First-principles data

aqueous [Mn(H2PO4)(H2O)5]²⁺, octahedral, quintet, ligand bound by 1 phosphoryl O, protonated at phosphoryl O ×2; ligand, in any protonation state: phosphate by ωB97M-V/SMD//B3LYP-D4 with no outer waters → HOMO energy -11.339 eV, lowest unoccupied molecular orbital (LUMO) energy (state may be diffuse) -2.315 eV, continuum solvation free energy ΔG_solv -974.4 kJ/mol, μ about the COM 20.14 D
[Zr(C6H5O3)(OH)3(H2O)]⁰(aq), distorted octahedral, singlet, ligand bound by 1 carbonyl O and 1 phenolic O; ligand, in any protonation state: maltolate by ωB97M-V/SMD//B3LYP-D4 with no outer waters → HOMO energy -8.599 eV, lowest unoccupied molecular orbital (LUMO) energy (state may be diffuse) 0.383 eV, continuum solvation free energy ΔG_solv -140.6 kJ/mol, μ 14.23 D
[Zn(C7H3NO4)(H2O)4]⁰(aq), octahedral, singlet, ligand bound by 1 carboxyl O and 1 ring N; ligand, in any protonation state: dipicolinate by ωB97M-V/SMD//B3LYP-D4 with no outer waters → HOMO energy -9.728 eV, lowest unoccupied molecular orbital (LUMO) energy (state may be diffuse) 0.243 eV, continuum solvation free energy ΔG_solv -227.5 kJ/mol, μ 13.41 D
[Ba(C6H5O7)(OH)(H2O)6]²⁻ dianion in the aqueous phase, distorted bicapped square antiprismatic, singlet, ligand bound by 1 alcohol OH and 2 carboxyl O, protonated at coordinated alcohol O; ligand, in any protonation state: citrate by ωB97M-V/SMD//B3LYP-D4 with no outer waters → HOMO energy -9.369 eV, lowest unoccupied molecular orbital (LUMO) energy (state may be diffuse) 0.457 eV, continuum solvation free energy ΔG_solv -841.6 kJ/mol, μ about the COM 30.64 D
[Hf(C6H12NO3)(OH)(H2O)2]⁰(aq), capped octahedral, singlet, ligand bound by 3 alcohol O and 1 amine N; ligand, in any protonation state: triethanolamine by ωB97M-V/SMD//B3LYP-D4 with no outer waters → HOMO energy -9.443 eV, lowest unoccupied molecular orbital (LUMO) energy (state may be diffuse) 0.699 eV, continuum solvation free energy ΔG_solv -131.4 kJ/mol, μ 6.41 D
aqueous [RuO3(C2H5NO2)(H2O)], trigonal bipyramidal, triplet, ligand bound by 1 amine N, protonated at carboxyl O; ligand, in any protonation state: glycinate by ωB97M-V/SMD//B3LYP-D4 with no outer waters → HOMO energy -9.540 eV, lowest unoccupied molecular orbital (LUMO) energy (state may be diffuse) -0.958 eV, continuum solvation free energy ΔG_solv -138.8 kJ/mol, μ 4.79 D
Cu(C7H5O3)(OH)⁻ (aq), linear, singlet, ligand bound by 1 carboxyl O, protonated at phenolic O; ligand, in any protonation state: salicylate by ωB97M-V/SMD//B3LYP-D4 with no outer waters → HOMO energy -8.561 eV, lowest unoccupied molecular orbital (LUMO) energy (state may be diffuse) 0.803 eV, continuum solvation free energy ΔG_solv -230.3 kJ/mol, μ about the COM 11.80 D
[Ba(HO2)(OH)(H2O)6]⁰(aq), distorted square antiprismatic, singlet, ligand bound by 1 OH, protonated at coordinated O; ligand, in any protonation state: peroxide by ωB97M-V/SMD//B3LYP-D4 with no outer waters → HOMO energy -9.085 eV, lowest unoccupied molecular orbital (LUMO) energy (state may be diffuse) 0.377 eV, continuum solvation free energy ΔG_solv -180.4 kJ/mol, μ 11.52 D
aqueous [Fe(C2H4NO2)2(H2O)2], octahedral, quintet, ligand bound by 2 amine N and 2 carboxyl O; ligand, in any protonation state: glycinate by ωB97M-V/SMD//B3LYP-D4 with no outer waters → HOMO energy -8.101 eV, lowest unoccupied molecular orbital (LUMO) energy (state may be diffuse) 0.645 eV, continuum solvation free energy ΔG_solv -263.3 kJ/mol, μ 20.44 D
[WO2F3(OH)]3− in water, distorted octahedron, spin multiplicity 2 by ωB97M-V/SMD//B3LYP-D4 with no outer waters → HOMO energy -5.572 eV, lowest unoccupied molecular orbital (LUMO) energy (state may be diffuse) 1.186 eV, μ about the COM 3.18 D
aqueous [Pt(C2H8N2)2]²⁺, square planar, singlet, ligand bound by 4 amine N; ligand, in any protonation state: ethylenediamine by ωB97M-V/SMD//B3LYP-D4 with no outer waters → HOMO energy -9.624 eV, lowest unoccupied molecular orbital (LUMO) energy (state may be diffuse) 0.651 eV, continuum solvation free energy ΔG_solv -787.6 kJ/mol, μ about the COM 0.00 D
[Ti(C6H13NO3)(OH)2]⁰(aq), distorted octahedral, singlet, ligand bound by 2 alcohol O, 1 alcohol OH and 1 amine N, protonated at coordinated alcohol O; ligand, in any protonation state: triethanolamine by ωB97M-V/SMD//B3LYP-D4 with no outer waters → HOMO energy -9.681 eV, lowest unoccupied molecular orbital (LUMO) energy (state may be diffuse) 0.747 eV, continuum solvation free energy ΔG_solv -120.8 kJ/mol, μ 13.34 D
[Mn(C2H7NO)(OH)(H2O)3]⁺ dissolved in water, octahedral, sextet, ligand bound by 1 alcohol OH and 1 amine N, protonated at coordinated alcohol O; ligand, in any protonation state: ethanolamine by ωB97M-V/SMD//B3LYP-D4 with no outer waters → HOMO energy -8.333 eV, lowest unoccupied molecular orbital (LUMO) energy (state may be diffuse) 0.538 eV, continuum solvation free energy ΔG_solv -353.3 kJ/mol, μ about the COM 11.75 D
[Sn(C2H3O2)2(H2O)2]⁰(aq), distorted seesaw, singlet, ligand bound by 2 carboxyl O; ligand, in any protonation state: acetate by ωB97M-V/SMD//B3LYP-D4 with no outer waters → HOMO energy -9.391 eV, lowest unoccupied molecular orbital (LUMO) energy (state may be diffuse) 0.759 eV, continuum solvation free energy ΔG_solv -97.2 kJ/mol, μ 7.84 D
Hf(C2H4NO2)(OH)(H2O)4²⁺ (aq), pentagonal bipyramidal, singlet, ligand bound by 1 O on N and 1 carbonyl O, protonated at amide N; ligand, in any protonation state: acetohydroxamate by ωB97M-V/SMD//B3LYP-D4 with no outer waters → HOMO energy -9.601 eV, lowest unoccupied molecular orbital (LUMO) energy (state may be diffuse) 0.400 eV, continuum solvation free energy ΔG_solv -897.6 kJ/mol, μ about the COM 12.48 D